First-principles data

Calculations on the reaction C6H13S* + H2O → HexSH + OH* at a full inhibitor layer of hexanethiol (bound by HexSH + OH* → C6H13S* + H2O; 4.2 per nm²) on amorphous HfO2 with 6.7 OH per nm² (1.19 nm² cell, gas at 10 Pa) with transition-state theory on r²SCAN+rVV10 (remark: this method missed its lab check on layers' densities and losses; one patch of a glass that a learned potential made; the loss may only thin the layer) yield a log₁₀ of the net reaction rate per surface site (s⁻¹) at 150 °C, side reactions ignored of -1.9, a log₁₀ of the net reaction rate per surface site (s⁻¹) at 250 °C, side reactions ignored of -1.3, a log₁₀ of the net reaction rate per surface site (s⁻¹) at 350 °C, side reactions ignored of -0.8 and a log₁₀ of the net reaction rate per surface site (s⁻¹) at 450 °C, side reactions ignored of -0.5. With transition-state theory on optB88-vdW//r²SCAN+rVV10, we obtain for the reaction Ru(EtCp)2 → C14H17Ru* + H* (by C-H scission; Ru(EtCp)2 = bis(ethylcyclopentadienyl)ruthenium) at a full inhibitor layer of diethyl sulfide (bound by Et2S → C2H5S* + C2H5*; 2.5 per nm²) on bare Ru(0001) (1.57 nm² cell, gas at 10 Pa) (remark: not checked against measurements; an unconfirmed saddle; assumes that the H is carried off; the inhibitors move aside, over an unknown barrier; with estimated vibrations) a log₁₀ of the net reaction rate per surface site (s⁻¹) at 150 °C, side reactions ignored of -4.2, a log₁₀ of the net reaction rate per surface site (s⁻¹) at 250 °C, side reactions ignored of -3.8 and a log₁₀ of the net reaction rate per surface site (s⁻¹) at 350 °C, side reactions ignored of -3.4.